formula & case & theory & remark & Q_Bader of Cl (ground state) [e] & Bader charge on Cl in the core-hole state, including the charge of the hole [e] & number of electrons gained by the adsorbate on core-hole formation from Bader analysis, which overestimates the charge transfer \\
\hline
am-Al₂O₃ with a surface F concentration of 7.2 at./nm² & Cl atom (bonded to Zr, and to Al of the surface) of intact adsorbed ZrCl4, coverage 0.90 per nm² & r2SCAN on r2SCAN+rVV10 geometries & one small patch, and a learned potential made the glass; the surface is metastable, as it has a lower form; a bond of the surface opens & -0.71 & 0.03 & 0.13 \\